Computed values

Cs3BSe3O12 in #14; DFT-r2SCAN; mean Bader effective charge QB of Cs 0.92 e; mean Bader effective charge QB of B 2.44 e; mean Bader effective charge QB of Se 2.92 e; mean Bader effective charge QB of O -1.16 e
Na3As in P63/mmc; DFT-r2SCAN; mean Bader effective charge QB of Na 0.77 e; mean Bader effective charge QB of As -2.32 e
La2TiCuAs2O2 in #115; DFT-r2SCAN; mean Bader effective charge QB of La 2.01 e; mean Bader effective charge QB of Ti 1.39 e; mean Bader effective charge QB of Cu -0.03 e; mean Bader effective charge QB of As -1.34 e; mean Bader effective charge QB of O -1.35 e
La4S7 in #121; DFT-r2SCAN; mean Bader effective charge QB of La 1.92 e; mean Bader effective charge QB of S -1.10 e
Y5Si2Bi2 in #64; r²SCAN+rVV10; mean Bader effective charge QB of Y 1.56 e; mean Bader effective charge QB of Si -2.14 e; mean Bader effective charge QB of Bi -1.77 e
BaMnO(BO3) in #62; r²SCAN+U; mean Bader effective charge QB of Ba 1.62 e; mean Bader effective charge QB of Mn 1.83 e; mean Bader effective charge QB of B 2.40 e; mean Bader effective charge QB of O -1.46 e
BaAu7Ge2 in #65; DFT-r2SCAN; mean Bader effective charge QB of Ba 1.43 e; mean Bader effective charge QB of Au -0.34 e; mean Bader effective charge QB of Ge 0.47 e
La8As4Se3 in #12; r²SCAN+rVV10; mean Bader effective charge QB of La 1.48 e; mean Bader effective charge QB of As -1.79 e; mean Bader effective charge QB of Se -1.48 e
Sn5GeSb4 in #139; r²SCAN+rVV10; mean Bader effective charge QB of Sn 0.36 e; mean Bader effective charge QB of Ge -0.35 e; mean Bader effective charge QB of Sb -0.36 e
Gd2YNi3Al3 in #38; DFT-r2SCAN; mean Bader effective charge QB of Gd 1.32 e; mean Bader effective charge QB of Y 1.55 e; mean Bader effective charge QB of Ni -1.96 e; mean Bader effective charge QB of Al 0.56 e
Sb2Se in #35; r²SCAN+rVV10; mean Bader effective charge QB of Sb 0.31 e; mean Bader effective charge QB of Se -0.62 e
ZnIn8Sn2 in #12; DFT-r2SCAN; mean Bader effective charge QB of Zn -0.08 e; mean Bader effective charge QB of In 0.05 e; mean Bader effective charge QB of Sn -0.17 e
BaIrCuGa in R3m; DFT-r2SCAN; mean Bader effective charge QB of Ba 1.23 e; mean Bader effective charge QB of Ir -1.33 e; mean Bader effective charge QB of Cu -0.15 e; mean Bader effective charge QB of Ga 0.25 e
Au5In2 in C2/c; DFT-r2SCAN; mean Bader effective charge QB of Au -0.35 e; mean Bader effective charge QB of In 0.89 e
La2SnBi in #63; r²SCAN+rVV10; mean Bader effective charge QB of La 1.43 e; mean Bader effective charge QB of Sn -1.28 e; mean Bader effective charge QB of Bi -1.59 e
NiCu3 in #225; DFT-r2SCAN; mean Bader effective charge QB of Ni -0.05 e; mean Bader effective charge QB of Cu 0.02 e
silver trifluoride in #178; DFT-r2SCAN; mean Bader effective charge QB of Ag 1.58 e; mean Bader effective charge QB of F -0.53 e
Ca5In4Sb5 in P4nc; r²SCAN+rVV10; mean Bader effective charge QB of Ca 1.41 e; mean Bader effective charge QB of In -0.08 e; mean Bader effective charge QB of Sb -1.35 e
Na2TlYBr6 in #146; r²SCAN+rVV10; mean Bader effective charge QB of Na 0.88 e; mean Bader effective charge QB of Tl 0.71 e; mean Bader effective charge QB of Y 2.10 e; mean Bader effective charge QB of Br -0.76 e
CaMg3Au4 in #123; DFT-r2SCAN; mean Bader effective charge QB of Ca 1.39 e; mean Bader effective charge QB of Mg 1.60 e; mean Bader effective charge QB of Au -1.54 e
Cr2Se3 in P-1; DFT-r2SCAN; mean Bader effective charge QB of Cr 1.24 e; mean Bader effective charge QB of Se -0.83 e
K2CrO3(SO4) in P21/c; DFT-r2SCAN; mean Bader effective charge QB of K 0.90 e; mean Bader effective charge QB of Cr 2.18 e; mean Bader effective charge QB of S 4.02 e; mean Bader effective charge QB of O -1.14 e
K4CeY3Te8 in #166; r²SCAN+rVV10; mean Bader effective charge QB of K 0.79 e; mean Bader effective charge QB of Ce 1.71 e; mean Bader effective charge QB of Y 1.89 e; mean Bader effective charge QB of Te -1.32 e
GdRhIn in #189; DFT-r2SCAN; mean Bader effective charge QB of Gd 1.50 e; mean Bader effective charge QB of Rh -1.44 e; mean Bader effective charge QB of In -0.06 e
Sr2NiBiN in #123; DFT-r2SCAN; mean Bader effective charge QB of Sr 1.39 e; mean Bader effective charge QB of Ni 0.13 e; mean Bader effective charge QB of Bi -1.45 e; mean Bader effective charge QB of N -1.45 e
Sr2NiRh3Sn4 in #115; DFT-r2SCAN; mean Bader effective charge QB of Sr 1.42 e; mean Bader effective charge QB of Ni -0.40 e; mean Bader effective charge QB of Rh -1.03 e; mean Bader effective charge QB of Sn 0.17 e
Ag3Ga8 in #221; DFT-r2SCAN; mean Bader effective charge QB of Ag -0.47 e; mean Bader effective charge QB of Ga 0.18 e
Rb2BaZn3F12 in #166; DFT-r2SCAN; mean Bader effective charge QB of Rb 0.93 e; mean Bader effective charge QB of Ba 1.74 e; mean Bader effective charge QB of Zn 1.67 e; mean Bader effective charge QB of F -0.72 e
TlPbPuBr6 in #163; r²SCAN+U; mean Bader effective charge QB of Tl 0.75 e; mean Bader effective charge QB of Pb 1.22 e; mean Bader effective charge QB of Pu 1.95 e; mean Bader effective charge QB of Br -0.65 e
LaCu6In6 in #71; DFT-r2SCAN; mean Bader effective charge QB of La 1.32 e; mean Bader effective charge QB of Cu -0.25 e; mean Bader effective charge QB of In 0.03 e
CaPdGa5 in #123; DFT-r2SCAN; mean Bader effective charge QB of Ca 1.26 e; mean Bader effective charge QB of Pd -0.96 e; mean Bader effective charge QB of Ga -0.06 e
TlLaOSe in #12; r²SCAN+rVV10; mean Bader effective charge QB of Tl 0.45 e; mean Bader effective charge QB of La 2.02 e; mean Bader effective charge QB of O -1.34 e; mean Bader effective charge QB of Se -1.13 e